At the PET-OMat-S (machine-learned potential) level, monoclinic WMo2Pt6 (C2/m, No. 12) (-1.6% uniaxial strain parallel to [001]) shows a strain energy of 5.055 meV atom⁻¹ and a uniaxial stress (tension positive) of -6.629 GPa.